First-principles data

crystal	space group	method	volume [Å³/atom]
rhombohedral Ca2NiB6O12	R-3	PBE+U	10